DFT results

According to optB86b-vdW, a parallel bilayer of H-WTe2 on GaS in AbbA AbA stacking (sites lettered from the bottom, anions in capitals, strained to a common lattice) (remark: not checked against measurements; sensitive to the choice of valence shells) has an energy relative to AbbA BcB stacking of 62.27 meV per unit cell and an interlayer spacing between the facing atomic planes of 3.947 Å.